Computed values

r2SCAN predicts that the recoil ejection of SiF from the surface of initially bare β-Si3N4(10-10), then modified (added HF: 0.8 per nm²) (kick along the outward normal to the group SiF as a whole, which has 3 Si-N bonds to the surface and whose Si lies 1.58 Å below the highest atom, 1.32 nm² cell at 0 K) (remark: not checked against measurements) has an E_removal (neutral SiF to infinite separation, unrelaxed) of 12.45 eV.
RPBE on r2SCAN geometries gives the recoil ejection of HF from the surface of clean Ge(100)-p(2×2) buckled-dimer surface after addition of 6.3 HF per nm² (kick along the outward normal to the group HF as a whole, which has no covalent bonds to the surface and whose F is outermost, 1.28 nm² cell at 0 K) (remark: the same calculation in r2SCAN missed its lab check on differences between elements' cohesive energies) an E_removal (neutral HF to infinite separation, unrelaxed) of 0.79 eV.
r2SCAN gives the recoil ejection of CuH from the surface of pristine Cu(111) after an uptake of 18.2 H atoms nm⁻² (kick along the outward normal to the group CuH as a whole with ligands that it shared with its neighbours, which has 9 Cu-Cu, 2 Cu-H and 2 H-Cu bonds to the surface and whose Cu lies 0.85 Å below the highest atom, 0.66 nm² cell at 0 K) (remark: this method missed its lab check on differences between elements' cohesive energies) an E_removal (neutral CuH to infinite separation, unrelaxed) of 4.85 eV.
r2SCAN+rVV10 on r2SCAN geometries predicts that the recoil ejection of AlF from the surface of pristine Al(100) after an uptake of 3.1 F atoms nm⁻² (kick along the outward normal to the group AlF as a whole with ligands that it shared with its neighbours, which has 7 Al-Al and 1 F-Al bonds to the surface and whose Al lies 3.82 Å below the highest atom, 1.27 nm² cell at 0 K) (remark: the same calculation in r2SCAN missed its lab check on differences between elements' cohesive energies) has an E_removal (neutral AlF to infinite separation, unrelaxed) of 5.13 eV.
RPBE on r2SCAN geometries predicts that the recoil ejection of H from the surface of clean Si(100)-p(2×2) buckled-dimer surface after addition of 5.1 HBr per nm² (kick along the outward normal to the H atom, which has 1 H-Si bond to the surface and lies 1.07 Å below the highest atom, 1.18 nm² cell at 0 K) (remark: the same calculation in r2SCAN missed its lab check on differences between elements' cohesive energies) has a neutral H removal energy at frozen geometry of 3.41 eV.
PBEsol on r2SCAN geometries gives the recoil ejection of Hf from the surface of monoclinic HfO2(-111), OH-terminated with 2.3 terminal and 2.3 bridging groups per nm², where Cl substitutes for OH at 0.8 per nm² (kick along the outward normal to the Hf atom, which has 6 Hf-O and 1 Hf-Cl bonds to the surface and lies 1.91 Å below the highest atom, 1.31 nm² cell at 0 K) (remark: not checked against measurements) a neutral Hf removal energy at frozen geometry of 24.84 eV.
RPBE on r2SCAN geometries predicts that the recoil ejection of RuCl from the surface of pristine Ru(0001) after an uptake of 5.3 Cl atoms nm⁻² (kick along the outward normal to the group fragment of 1 Ru and 1 Cl as a whole with ligands that it shared with its neighbours, which has 9 Ru-Ru and 2 Cl-Ru bonds to the surface and whose Ru lies 1.96 Å below the highest atom, 0.76 nm² cell at 0 K) (remark: the same calculation in r2SCAN missed its lab check on differences between elements' cohesive energies) has a frozen-atom removal energy (to take neutral fragment of 1 Ru and 1 Cl far away with every atom frozen) of 7.37 eV.
HSE06 on r2SCAN geometries gives the recoil ejection of OH from the surface of chlorinated α-Al2O3(0001), with 5.1 terminal Cl and 5.1 bridging OH per nm² (kick along the outward normal to the group OH as a whole, which has 3 O-Al bonds to the surface and whose O lies 2.63 Å below the highest atom, 1.37 nm² cell at 0 K) (remark: not checked against measurements) an E_removal (neutral OH to infinite separation, unrelaxed) of 6.76 eV.